First-principles data

Compound; Space group; System; Method; Remark; Result
KCr2As2; I4/mmm; -; GGA-PBE; -; magnetic moment 1.04 Bohr magnetons per atom
CoNiO2; P2/m; -2.4% biaxial strain parallel to (001); rigid-ion Morse (force field); doubtful: it relaxed to a cell whose proportions differ from the given one's by over 8%; "energy relative to the unstrained structure 12.46 meV per atom; average of the two in-plane principal stresses (tension taken as positive) -9.463 GPa"
Pb2VO2F5; P-1; -; PBE+U; -; E_form -2.62 eV per atom
W2Mo2Se3Te5; P3m1; uniaxially strained by +1% along [0001]; GLLB-SC; -; mh* (harmonic average over directions) 0.716 mₑ